DFT results

RuTi (No. 221), Zr diffusion via vacancies, starting from Zr on Ru's site and a vacancy of Ru, whose lowest pair has Zr moved to Ti's site, rich limits set by the pure elements or spontaneous vacancies, ignoring other compounds; RPBE on r2SCAN geometries (remark: the same calculation in r2SCAN missed its lab check; a structure wasn't relaxed in its final electronic state; may not be converged with the cell's size; an upper bound; diffusion in real samples may be far faster); diffusion activation energy at the equilibrium vacancy concentration under Ru-rich conditions: 6.14 eV; diffusion activation energy at the equilibrium vacancy concentration under Ti-rich conditions: 4.66 eV
cubic diamond (C), F on a lattice site (FC), charge -1, C3v symmetry, atom: the defect's F, with 1 C as neighbours; DFT (r2SCAN); largest principal self-force constant with all other atoms frozen: 47.1 eV/Å²; middle eigenvalue of the on-site force-constant matrix with all other atoms held fixed: 10.3 eV/Å²; self-force constant along the softest principal axis with the rest of the lattice frozen: 9.75 eV/Å²
GaP (F-43m) with Tl on 3.12% of the Ga sites (7.7×10²⁰ cm⁻³), periodic array of neutral dopants, at the undoped r2SCAN lattice, no spin-orbit coupling; LAK on r2SCAN geometries (remark: not checked against measurements); v<sub>doped</sub>/v<sub>undoped</sub> (conduction band velocity, supercell folding corrected, at the filling level for one electron per dopant): 0.99; conduction-band unfolding weight at the nominal Fermi energy for one electron per impurity: 94 %; Tl character of the CB (at E<sub>F</sub> for 1 e⁻ per dopant): 4.3 %; projected weight of the undoped conduction band on the atom to be replaced, at the level one electron per dopant would reach: 1.9 %
silicon dangling bond with three silicon neighbors after chlorine addition, close to the interface of HfSiO<sub>4</sub> with Si(001), 0.6 Å into the Si from interface 2, the lower (001) face of Si against HfSiO4; hybrid DFT (HSE06) (remark: one site in one model; shallow levels aren't counted; a lower structure may be missing); stable charge q for E<sub>V</sub> ≤ E<sub>F</sub> ≤ E<sub>C</sub> of Si: 0.00 e